* SrPt3Ag2 (P6/mmm): r2SCAN reflectance at a wavelength of 450 nm 56 %, reflectance at a wavelength of 550 nm 62 %, reflectance at a wavelength of 633 nm 62 %, reflectance at a wavelength of 650 nm 62 %